First-principles data

Formula, Case, Theory, Remark, W_cl inside NiSi (interfacial NiSi layer stays attached) [J/m^2]
the coincidence interface of Pnma NiSi(010) with two sheets of graphene, "matched at 4:21 surface cells, rotated by 12.6°, graphene strained by 2.4% and 1%", RPBE+D4, not checked against measurements; an idealized interface; a lower structure may exist, 3.90